Computed values

| Crystal | Space group | Method | Result |
|---|---|---|---|
| Re2RuZn2P3 | Pm | r2SCAN+rVV10 | density 10.15 g/cm3; energy relative to the most stable decomposition products 100 meV/atom; cohesive energy 4.89 eV per atom; total DOS at the Fermi energy 0.27 per eV per atom |
| Sr2Fe5Pt12 | R-3m | r2SCAN | density 14.56 g/cm3; energy relative to the most stable decomposition products 93 meV/atom; cohesive energy 5.42 eV per atom; total DOS at the Fermi energy 0.83 per eV per atom |
| Mo19O49 | P1 | r2SCAN+U | density 3.46 g/cm3 |
| SnV2O5 | C2/c | r2SCAN+U+rVV10 | density 5.80 g/cm3; energy relative to the most stable decomposition products 27 meV/atom |